Compound	Space group	Theory	Result
SrPdZnSn$_{2}$	No. 129	DFT-r2SCAN	average Bader charge of Sr 1.41 e; average Bader charge of Pd -1.00 e; average Bader charge of Zn -0.08 e; average Bader charge of Sn -0.16 e
MgPd3Ga2	P4/mmm	DFT-r2SCAN	average Bader volume per Mg atom 5.7 Å^3; average Bader volume per Pd atom 20.0 Å^3; average Bader volume per Ga atom 12.1 Å^3
LaFe2Al9	P6/mmm	DFT-r2SCAN	bulk modulus B$_{0}$ 93 GPa
Hf$_{6}$RuSi$_{2}$	No. 189	DFT-r2SCAN	formation energy -0.56 eV per atom